Calculated properties

| Crystal | System | Theory | Remark | Result |
|---|---|---|---|---|
| near-interface N dangling bond back-bonded to three Ga atoms in Al2O3/GaN(0001) | 1.0 Å into the GaN from interface 2, the N face, (000-1), of GaN against Al2O3, total charge 0, reaction: N• + H2 → N-H + H | r²SCAN+rVV10 | one path at one site in one model; not checked against measurements | energy of the transition state relative to the neutral dangling bond alone and H2 in the gas 0.35 eV; energy of the final state relative to the neutral dangling bond alone and H2 in the gas -0.15 eV; reaction energy from separated reactants to separated products -0.14 eV |
| near-interface Si dangling bond backed by three C, SiO2 on 4H-SiC(1-100) | 0.2 Å into the 4H-SiC from interface 1, total charge 0, reaction: Si• + H2 → Si-H + H | RPBE | one path at one site in one model; a doubtful saddle; no saddle lies above both ends; the same calculation in HSE06 missed its lab check | energy of the transition state relative to the neutral dangling bond alone and H2 in the gas 1.32 eV |
| threefold-coordinated N with a dangling bond (bonded to three Ga) near Si3N4/GaN interfaces on polar GaN faces | 0.9 Å into the GaN from interface 2, the N face, (000-1), of GaN against Si3N4, total charge 0, reaction: N• + H2 → N-H + H | LC-ωPBE | one path at one site in one model; the released atom ends up bonded, not free; not checked against measurements | energy of the transition state relative to the neutral dangling bond alone and H2 in the gas 0.86 eV; energy of the final state relative to the neutral dangling bond alone and H2 in the gas -0.36 eV; reaction energy from separated reactants to separated products -0.37 eV |
| Si₂Ge≡Si• defect at a HfO2/SiO2 dielectric on Si0.75Ge0.25(001) pseudomorphic to Si | 0.4 Å into the Si0.75Ge0.25 from interface 1, the upper (001) face of Si0.75Ge0.25 against SiO2, total charge 0, reaction: Si• + H2 → Si-H + H | RPBE | one path at one site in one model; the released atom ends up bonded, not free; a higher saddle may be missing; the same calculation in HSE06 missed its lab check | energy of the transition state relative to the neutral dangling bond alone and H2 in the gas 1.43 eV |
| threefold-coordinated N with a dangling bond (bonded to three Ga) near SiO2/GaN interfaces on polar GaN faces | 0.9 Å into the GaN from interface 2, the N face, (000-1), of GaN against SiO2, total charge 0, reaction: N• + H2 → N-H + H | RPBE | one path at one site in one model; a higher saddle may be missing; not checked against measurements | energy of the transition state relative to the neutral dangling bond alone and H2 in the gas 1.55 eV |
| SiO2 on Si0.75Ge0.25(110) strained to Si | Si dangling bond (backed by three Si, a centre of the Pb family) near the interface, 0.9 Å into the Si0.75Ge0.25 from interface 1, total charge 0, reaction: Si• + H2 → Si-H + H | r²SCAN+rVV10 | one path at one site in one model; the released atom ends up bonded, not free; the same calculation in HSE06 missed its lab check | energy of the transition state relative to the neutral dangling bond alone and H2 in the gas 0.96 eV; reaction energy from separated reactants to separated products 1.20 eV |
| threefold-coordinated Si atom (O_3≡Si•) near the interface of SiO2 on Si(001) (model 2) | 2.6 Å into the amorphous SiO2 from interface 1, total charge 0, reaction: Si• + H2 → Si-H + H | HISS | one path at one site in one model; the same calculation in HSE06 missed its lab check | energy of the transition state relative to the neutral dangling bond alone and H2 in the gas 0.71 eV; reaction energy from separated reactants to separated products 0.20 eV |
| Ge DB with Ge_2O backbonding near the HfO2/Ge(001) interface | 0.4 Å into the Ge from interface 2, the lower (001) face of Ge against HfO2, total charge 0, reaction: Ge• + H2 → Ge-H + H | r²SCAN+rVV10 | one path at one site in one model; the released atom ends up bonded, not free; more than one step, with one saddle converged; not checked against measurements | energy of the transition state relative to the neutral dangling bond alone and H2 in the gas 0.69 eV |